First-principles data

Sn substituting for Rh at the Σ5 (310)[001] symmetric tilt grain boundary in CsCl-type RhAl, one solute atom per 0.84 nm² / PBEsol (remark: not checked against measurements) / change in ideal work of separation per segregant atom, Rice-Wang thermodynamic model, segregant at its most favourable site on either fracture surface (negative if embrittling): -3.01 eV
F solute at the Σ9(114)[11̄0] STGB in fcc Cu, areal solute density 1/1.08 nm⁻² / RPBE (remark: only its sign in r2SCAN was checked against measurements) / change in ideal work of separation per segregant atom, Rice-Wang thermodynamic model, segregant at its most favourable site on either fracture surface (negative if embrittling): -2.11 eV
Ru at the coincidence interface of Mo(110) with N-terminated TiN(111), one solute atom per 0.98 nm², matched at 14:13 surface cells, rotated by 0.8°, TiN strained by 0.2% and -2.7% / RPBE (remark: the same calculation in r2SCAN missed its lab check; an idealized interface, with no sites tried inside the TiN; the fracture surfaces are metastable) / Rice-Wang ΔW_sep per solute, solute retained on the cleaved TiN surface (< 0 embrittling): 0.52 eV
Al at the coincidence boundary between Rh (111) and TiN (001), interfacial solute density of one atom per 1.00 nm², 16:11 surface cells in coincidence at 4.3°, TiN side strained by 2.4% and -0.8% / PBEsol (remark: the same calculation in r2SCAN missed its lab check; an idealized interface, with no sites tried inside the TiN) / Rice-Wang ΔW_sep per solute, solute retained on the cleaved TiN surface (< 0 embrittling): 3.14 eV